Computed values

According to GGA-PBE, hcp wolfram has an average DOS within approximately ±0.2 eV of the Fermi level of 0.986 states/eV per atom.

At the GGA-PBEsol level, KScPb2O6 (space group Amm2) (remark: doubtful) shows an average DOS within approximately ±0.2 eV of the Fermi level of 0.098 states/eV per atom.

At the GGA-PBEsol level, Zr3P2S3 (space group P-62m) (-1.5% uniaxial strain along [0001]) shows an average DOS within approximately ±0.2 eV of the Fermi level of 0.187 states/eV per atom, an energy relative to the unstrained structure of 2.045 meV atom⁻¹ and a uniaxial tensile stress (negative in compression) of -2.078 GPa.

According to LDA, Sr2TaPbO6 (space group P4/mmm) (at 5 GPa) has an average DOS within approximately ±0.2 eV of the Fermi level of 0.056 states/eV per atom.

According to GGA-PBEsol, La2PtSi6 (space group Amm2) has an average DOS within approximately ±0.2 eV of the Fermi level of 0.365 states/eV per atom.

According to GGA-PBE, HfZr2CN2 (space group Imm2) (+1.8% shear strain between [001] and [100]) has an average DOS within approximately ±0.2 eV of the Fermi level of 0.284 states/eV per atom, an energy relative to the unstrained structure of 2.456 meV atom⁻¹ and a τ of 3.591 GPa.

According to PBEsol+D3(BJ), Cd3In2Ge3C2 (space group P-6m2) (at 3 GPa) has an average DOS within approximately ±0.2 eV of the Fermi level of 0.403 states/eV per atom.

At the MS2 level, CCOC (space group I4/mmm) (-1% biaxial strain in the (001) plane) shows an average DOS within approximately ±0.2 eV of the Fermi level of 0.103 states/eV per atom.

At the LDA level, copper dialuminide (space group P-3m1) shows an average DOS within approximately ±0.2 eV of the Fermi level of 0.234 states/eV per atom.

At the SCAN level, LiAg3 (space group I4/mmm) (+1% biaxial strain in the (001) plane) shows an average DOS within approximately ±0.2 eV of the Fermi level of 0.278 states/eV per atom and a ⟨vF⟩ of 11.26 10⁵ m/s.

At the GGA-PBE level, ordered Pt2Sn1.5Si1.5 (space group P-6m2) shows an average DOS within approximately ±0.2 eV of the Fermi level of 0.334 states/eV per atom.

According to WC, L10 VIr (space group P4/mmm) (-0.75% biaxial strain in the (001) plane) has an average DOS within approximately ±0.2 eV of the Fermi level of 1.066 states/eV per atom and a ⟨vF⟩ of 4.659 10⁵ m/s.

According to LDA, TiTa (space group Cmmm) has an average DOS within approximately ±0.2 eV of the Fermi level of 1.647 states/eV per atom and a ⟨vF⟩ of 3.858 10⁵ m/s.

According to r²SCAN, Sr2RuTiO6 (space group P4/mmm) (at 8 GPa) has an average DOS within approximately ±0.2 eV of the Fermi level of 0.126 states/eV per atom.

According to GGA-PBEsol, η-Cu2In (space group P63/mmc) (at 7.5 GPa) has an average DOS within approximately ±0.2 eV of the Fermi level of 0.184 states/eV per atom.

According to GGA-PBEsol, TiCoCuAl (space group P4mm) has an average DOS within approximately ±0.2 eV of the Fermi level of 0.701 states/eV per atom and a ⟨vF⟩ of 3.024 10⁵ m/s.